Calculated properties

ScMo$_2$Mn$_9$ (C2) was studied in r²SCAN, where its volume equals 14.7 Å³ per atom.